Calculated properties

At the PBEsol level, TaV3C2N2 in P3m1 shows a density of states N(E) averaged over approximately EF ± 0.2 eV of 0.732 states/eV per atom, a Hill shear modulus of 200.3 GPa, a Young's modulus (Voigt–Reuss–Hill average) of 497.4 GPa, a c11 of 525.6 GPa, a c12 of 136.6 GPa and a c13 of 243.3 GPa.
According to PBEsol, SrMg2S3 in P-3m1 has a θD^el of 436.2 K.
According to r2SCAN, CaCdZn2S4 in Amm2 (-1.5% uniaxial strain along [100]) has a static relative permittivity of 9.
At the PBEsol level, CsNa2RhCl6 in R-3 shows a lowest Γ-point phonon frequency excluding acoustic modes (imaginary reported as negative) of 38.59 cm^-1, a one-third of the trace of the high-frequency dielectric tensor of 2.813, a static refractive index n(0) averaged over directions of 1.677 and a birefringence (ne − no) of -0.091.